With r²SCAN+rVV10 shifted to the HSE06 gap, we obtain for ordered LiI₀.₂₅Br₀.₅Cl₀.₂₅ in Pmn2₁ an optical absorption edge at 1 μm⁻¹ (direct transitions only) of 5.98 eV, a calculated onset energy in excess of the band gap Eg of 0.04 eV, an optical absorption edge at 10 μm⁻¹ (direct transitions only) of 6.63 eV, a direct optical absorption coefficient α at λ = 589 nm of 0.00 per μm and a theoretical maximum power conversion efficiency of a 0.5 μm thick solar cell from direct absorption of 0.0 %.
With r²SCAN shifted to the HSE06 gap + SOC, we obtain for Fr₂PbF₄ in I4/mmm an optical absorption edge at 1 μm⁻¹ (direct transitions only) of 3.77 eV, a calculated onset energy in excess of the band gap Eg of 0.05 eV, an optical absorption edge at 10 μm⁻¹ (direct transitions only) of 5.03 eV, a direct optical absorption coefficient α at λ = 589 nm of 0.00 per μm and a theoretical maximum power conversion efficiency of a 0.5 μm thick solar cell from direct absorption of 0.3 %.
Calculations on C₁₂H₂₀N₁₄Ni in P-1 with r²SCAN+rVV10 shifted to the HSE06 gap yield an optical absorption edge at 1 μm⁻¹ (direct transitions only) of 3.52 eV, a calculated onset energy in excess of the band gap Eg of 0.21 eV, an optical absorption edge at 10 μm⁻¹ (direct transitions only) of 3.96 eV, a direct optical absorption coefficient α at λ = 589 nm of 0.00 per μm and a theoretical maximum power conversion efficiency of a 0.5 μm thick solar cell from direct absorption of 1.3 %.
Calculations on ordered Ba₀.₅Ca₀.₅S in R-3m with r²SCAN+rVV10 shifted to the HSE06 gap yield an optical absorption edge at 1 μm⁻¹ (direct transitions only) of 3.52 eV, a calculated onset energy in excess of the band gap Eg of 0.49 eV, an optical absorption edge at 10 μm⁻¹ (direct transitions only) of 3.70 eV, a direct optical absorption coefficient α at λ = 589 nm of 0.00 per μm and a theoretical maximum power conversion efficiency of a 0.5 μm thick solar cell from direct absorption of 1.0 %.
Calculations on K₂NaSnF₈ in P2/m with r²SCAN shifted to the HSE06 gap yield an optical absorption edge at 1 μm⁻¹ (direct transitions only) of 4.76 eV, a calculated onset energy in excess of the band gap Eg of 0.37 eV, an optical absorption edge at 10 μm⁻¹ (direct transitions only) of 5.30 eV, a direct optical absorption coefficient α at λ = 589 nm of 0.00 per μm and a theoretical maximum power conversion efficiency of a 0.5 μm thick solar cell from direct absorption of 0.0 %.
Calculations on BaSr₂PbCl₈ in Pmmm with r²SCAN shifted to the HSE06 gap + SOC yield an optical absorption edge at 1 μm⁻¹ (direct transitions only) of 4.62 eV, a calculated onset energy in excess of the band gap Eg of 0.10 eV, an optical absorption edge at 10 μm⁻¹ (direct transitions only) of 4.76 eV, a direct optical absorption coefficient α at λ = 589 nm of 0.00 per μm and a theoretical maximum power conversion efficiency of a 0.5 μm thick solar cell from direct absorption of 0.0 %.
Calculations on Zn₂InVO₆ in C2/c with r²SCAN shifted to the HSE06 gap yield an optical absorption edge at 1 μm⁻¹ (direct transitions only) of 4.13 eV, a calculated onset energy in excess of the band gap Eg of 0.08 eV, an optical absorption edge at 10 μm⁻¹ (direct transitions only) of 4.43 eV, a direct optical absorption coefficient α at λ = 589 nm of 0.00 per μm and a theoretical maximum power conversion efficiency of a 0.5 μm thick solar cell from direct absorption of 0.0 %.
With r²SCAN shifted to the HSE06 gap, we obtain for BaCuHg₂F₈ in P-1 an optical absorption edge at 1 μm⁻¹ (direct transitions only) of 4.14 eV, a calculated onset energy in excess of the band gap Eg of 0.40 eV, an optical absorption edge at 10 μm⁻¹ (direct transitions only) of 5.49 eV, a direct optical absorption coefficient α at λ = 589 nm of 0.00 per μm and a theoretical maximum power conversion efficiency of a 0.5 μm thick solar cell from direct absorption of 0.0 %.
Calculations on La2W2O9 in P-1 with r²SCAN shifted to the HSE06 gap yield an optical absorption edge at 1 μm⁻¹ (direct transitions only) of 4.73 eV, a calculated onset energy in excess of the band gap Eg of 0.23 eV, an optical absorption edge at 10 μm⁻¹ (direct transitions only) of 5.09 eV, a direct optical absorption coefficient α at λ = 589 nm of 0.00 per μm and a theoretical maximum power conversion efficiency of a 0.5 μm thick solar cell from direct absorption of 0.0 %.
Calculations on BaScPuO6 in P-31c with r²SCAN shifted to the HSE06 gap yield an optical absorption edge at 1 μm⁻¹ (direct transitions only) of 3.24 eV, a calculated onset energy in excess of the band gap Eg of 0.11 eV, an optical absorption edge at 10 μm⁻¹ (direct transitions only) of 3.61 eV, a direct optical absorption coefficient α at λ = 589 nm of 0.00 per μm and a theoretical maximum power conversion efficiency of a 0.5 μm thick solar cell from direct absorption of 2.5 %.
With r²SCAN shifted to the HSE06 gap, we obtain for RbBi(SCN)₄ in P2₁2₁2 an optical absorption edge at 1 μm⁻¹ (direct transitions only) of 3.66 eV, a calculated onset energy in excess of the band gap Eg of 0.06 eV, an optical absorption edge at 10 μm⁻¹ (direct transitions only) of 3.77 eV, a direct optical absorption coefficient α at λ = 589 nm of 0.00 per μm and a theoretical maximum power conversion efficiency of a 0.5 μm thick solar cell from direct absorption of 0.7 %.
With r²SCAN+rVV10 shifted to the HSE06 gap, we obtain for MgMoO₄ in C2/c an optical absorption edge at 1 μm⁻¹ (direct transitions only) of 4.62 eV, a calculated onset energy in excess of the band gap Eg of 0.20 eV, an optical absorption edge at 10 μm⁻¹ (direct transitions only) of 4.97 eV, a direct optical absorption coefficient α at λ = 589 nm of 0.00 per μm and a theoretical maximum power conversion efficiency of a 0.5 μm thick solar cell from direct absorption of 0.0 %.
With r²SCAN shifted to the HSE06 gap, we obtain for BaO in P6₃/mmc an optical absorption edge at 1 μm⁻¹ (direct transitions only) of 3.74 eV, a calculated onset energy in excess of the band gap Eg of 0.06 eV, an optical absorption edge at 10 μm⁻¹ (direct transitions only) of 4.64 eV, a direct optical absorption coefficient α at λ = 589 nm of 0.00 per μm and a theoretical maximum power conversion efficiency of a 0.5 μm thick solar cell from direct absorption of 0.4 %.
With r²SCAN shifted to the HSE06 gap, we obtain for Sr₃Cu₂O₄F₂ in I4/mmm an optical absorption edge at 1 μm⁻¹ (direct transitions only) of 3.53 eV, a calculated onset energy in excess of the band gap Eg of 0.96 eV, an optical absorption edge at 10 μm⁻¹ (direct transitions only) of 3.53 eV, a direct optical absorption coefficient α at λ = 589 nm of 0.00 per μm and a theoretical maximum power conversion efficiency of a 0.5 μm thick solar cell from direct absorption of 0.8 %.
Calculations on Ga₂ZrBr₆ in P2₁/c with r²SCAN+rVV10 shifted to the HSE06 gap yield an optical absorption edge at 1 μm⁻¹ (direct transitions only) of 2.92 eV, a calculated onset energy in excess of the band gap Eg of 0.12 eV, an optical absorption edge at 10 μm⁻¹ (direct transitions only) of 3.05 eV, a direct optical absorption coefficient α at λ = 589 nm of 0.00 per μm and a theoretical maximum power conversion efficiency of a 0.5 μm thick solar cell from direct absorption of 5.6 %.
With r²SCAN+rVV10 shifted to the HSE06 gap, we obtain for ordered Cs₀.₄K₀.₆H in C2/m an optical absorption edge at 1 μm⁻¹ (direct transitions only) of 3.95 eV, a calculated onset energy in excess of the band gap Eg of 0.05 eV, an optical absorption edge at 10 μm⁻¹ (direct transitions only) of 4.44 eV, a direct optical absorption coefficient α at λ = 589 nm of 0.00 per μm and a theoretical maximum power conversion efficiency of a 0.5 μm thick solar cell from direct absorption of 0.1 %.